| crystal | space group | theory | result |
|---|---|---|---|
| Co5Ir | C2/m | r2SCAN with spin–orbit coupling | Ir orbital magnetic moment (spin quantization axis along [1 0 −0.93]) 0.140 Bohr magnetons; Ir orbital magnetic moment (spin quantization axis along b) 0.137 Bohr magnetons |
| InHfRuO6 | P42nm | r2SCAN with spin–orbit coupling | orbital moment of Ru for c-axis magnetisation -0.013 Bohr magnetons; orbital moment per Ru atom (M ∥ a) -0.023 Bohr magnetons |
| CrTi$_{2}$Te$_{6}$ | P$\bar{3}$m1 | r2SCAN with spin–orbit coupling | orbital moment of Cr for c-axis magnetisation 0.011 Bohr magnetons; orbital moment per Cr atom (M ∥ a) 0.018 Bohr magnetons |
| YMn2Ge2 | I4/mmm | r2SCAN with spin–orbit coupling | orbital moment of Mn for c-axis magnetisation 0.011 Bohr magnetons; orbital moment per Mn atom (M ∥ a) 0.014 Bohr magnetons |
| Ta$_{2}$WFe | P4/mmm | r2SCAN with spin–orbit coupling | orbital moment of Ta for c-axis magnetisation 0.001 Bohr magnetons; orbital moment of W for c-axis magnetisation 0.006 Bohr magnetons; orbital moment per Ta atom (M ∥ a) -0.034 Bohr magnetons; orbital moment per W atom (M ∥ a) 0.000 Bohr magnetons |
| HfCoCuIn | F$\bar{4}$3m | r2SCAN with spin–orbit coupling | Hf orbital magnetic moment (spin quantization axis along [1 $\bar{1}$ 1]) 0.001 Bohr magnetons |
| Fe$_{2}$Ni$_{8}$In | C2/m | r2SCAN with spin–orbit coupling | Fe orbital magnetic moment (spin quantization axis along [3 0 $\bar{4}$]) 0.056 Bohr magnetons; Fe orbital magnetic moment (spin quantization axis along b) 0.053 Bohr magnetons |
| FeNi6Sn | P-6m2 | r2SCAN with spin–orbit coupling | orbital moment of Fe for c-axis magnetisation 0.055 Bohr magnetons; orbital moment per Fe atom (M ∥ a) 0.064 Bohr magnetons |
| CdFe2I2Br6 | P-3 | r2SCAN with spin–orbit coupling | orbital moment of Fe for c-axis magnetisation 0.005 Bohr magnetons; orbital moment of I for c-axis magnetisation 0.062 Bohr magnetons; orbital moment of Br for c-axis magnetisation 0.011 Bohr magnetons; orbital moment per I atom (M ∥ a) 0.051 Bohr magnetons; orbital moment per Br atom (M ∥ a) 0.009 Bohr magnetons |
| epsilon carbide (Fe$_{3}$C) | - | r2SCAN with spin–orbit coupling | orbital moment of Fe for c-axis magnetisation 0.065 Bohr magnetons; orbital moment of C for c-axis magnetisation -0.002 Bohr magnetons; orbital moment per Fe atom (M ∥ a) 0.059 Bohr magnetons; orbital moment per C atom (M ∥ a) -0.002 Bohr magnetons |
| HfTiMnIn | P4mm | r2SCAN with spin–orbit coupling | orbital moment per Mn atom (M ∥ a) 0.004 Bohr magnetons; orbital moment per In atom (M ∥ a) -0.002 Bohr magnetons |
| V$_{6}$FeRh | Cmmm | r2SCAN with spin–orbit coupling | orbital moment of Fe for c-axis magnetisation 0.032 Bohr magnetons; orbital moment of Rh for c-axis magnetisation 0.015 Bohr magnetons; Fe orbital magnetic moment (spin quantization axis along b) 0.031 Bohr magnetons; Rh orbital magnetic moment (spin quantization axis along b) 0.015 Bohr magnetons |
| PdPt3Ag2 | P-3m1 | r2SCAN with spin–orbit coupling | orbital moment of Pd for c-axis magnetisation 0.039 Bohr magnetons; orbital moment per Pd atom (M ∥ a) 0.013 Bohr magnetons |
| KMnBr2F | P4/mmm | r2SCAN with spin–orbit coupling | orbital moment of Mn for c-axis magnetisation 0.011 Bohr magnetons; orbital moment per Mn atom (M ∥ a) 0.005 Bohr magnetons |
| Pt$_{2}$MnIn | Pmmn | r2SCAN with spin–orbit coupling | Mn orbital magnetic moment (spin quantization axis along [−0.01 1 0]) 0.017 Bohr magnetons; orbital moment of Mn for c-axis magnetisation 0.032 Bohr magnetons |
| Ca₂ScRuO₆ | P2₁/c | r2SCAN with spin–orbit coupling | Ru orbital magnetic moment (spin quantization axis along [1 0 0.48]) -0.015 Bohr magnetons; Ru orbital magnetic moment (spin quantization axis along [−0.88 0 1]) -0.015 Bohr magnetons |
| Sc$_{2}$MnIr$_{3}$Si$_{4}$ | P$\bar{4}$m2 | r2SCAN with spin–orbit coupling | Sc orbital magnetic moment (spin quantization axis along b) 0.012 Bohr magnetons; Mn orbital magnetic moment (spin quantization axis along b) 0.066 Bohr magnetons |
| YFeSn3 | Amm2 | r2SCAN with spin–orbit coupling | Y orbital magnetic moment (spin quantization axis along b) 0.002 Bohr magnetons; orbital moment of Y for c-axis magnetisation -0.003 Bohr magnetons |
| VCr3Al | Cm | r2SCAN with spin–orbit coupling | V orbital magnetic moment (spin quantization axis along [0.11 0 1]) -0.021 Bohr magnetons |
| TaCoRuIn | F$\bar{4}$3m | r2SCAN with spin–orbit coupling | orbital moment per Ru atom (M ∥ a) 0.008 Bohr magnetons |
| Mn$_{6}$RuRh | P4/mmm | r2SCAN with spin–orbit coupling | orbital moment of Ru for c-axis magnetisation 0.005 Bohr magnetons; orbital moment of Rh for c-axis magnetisation 0.023 Bohr magnetons; orbital moment per Ru atom (M ∥ a) 0.004 Bohr magnetons; orbital moment per Rh atom (M ∥ a) 0.014 Bohr magnetons |
| NbCoRu | C2/m | r2SCAN with spin–orbit coupling | Nb orbital magnetic moment (spin quantization axis along [−0.18 0.08 1]) 0.002 Bohr magnetons; Co orbital magnetic moment (spin quantization axis along [−0.18 0.08 1]) 0.057 Bohr magnetons; Nb orbital magnetic moment (spin quantization axis along [0.28 1 0.17]) 0.000 Bohr magnetons; Co orbital magnetic moment (spin quantization axis along [0.28 1 0.17]) 0.061 Bohr magnetons |
| FeCoAlGe | P4mm | r2SCAN with spin–orbit coupling | orbital moment per Co atom (M ∥ a) 0.020 Bohr magnetons |
| silver chromium thiophosphate (AgCrP$_{2}$S$_{6}$) | P2/c | r2SCAN with spin–orbit coupling | Cr orbital magnetic moment (spin quantization axis along b) -0.014 Bohr magnetons; Cr orbital magnetic moment (spin quantization axis along [1 0 0.22]) -0.015 Bohr magnetons |